Calculated properties

HfNbSe4 (space group P2/m) by r²SCAN => mean density of states in a window of roughly ±0.2 eV centred on E$_F$ 0.422 states/eV per atom